r²SCAN and r²SCAN+rVV10 predicts that orthorhombic Sr2MgBi2 (Cmc21) has a highest polar longitudinal frequency of 248 cm-1.
r²SCAN+SOC predicts that rhombohedral ScInS2 (R3m) (remark: The undoped crystal's own electrons and holes change the coefficient by 10 μV/K or more up to 10¹⁸ per cm³ at 600 K and up to 10¹⁹ at 900 K, and the second set's often at heavier doping and lower temperature too. Those values hang on the gap, and on giving electrons and holes the same relaxation time. r2SCAN usually makes a gap too narrow. HSE06 gives these bands a gap of 0.88 eV) has a undoped Seebeck coefficient (a, 300 K) of -387 μV/K, a undoped Seebeck coefficient (a, 600 K) of -232 μV/K, a undoped Seebeck coefficient (a, 900 K) of -165 μV/K, a undoped Seebeck coefficient (c, 300 K) of 375 μV/K, a undoped Seebeck coefficient (c, 600 K) of 240 μV/K and a undoped Seebeck coefficient (c, 900 K) of 210 μV/K.